First-principles data

compound & case & method & remark & tungsten 4f7/2 electron binding energy below the Fermi level after calibration against a single experimental peak [eV] & W 4f7/2 CLS relative to the substrate component [eV] \\
\hline
W(110) with one threefold-site O atom per two top-layer W atoms (2×1 periodicity) & surface W atom (bonded to 2 O and 10 W; 1.1 Å below the surface's top heavy atom; one of 8 alike) & PBEsol ΔSCF on r2SCAN+rVV10 geometries & its lab check passed, but had no case like this & 31.71 & 0.32 \\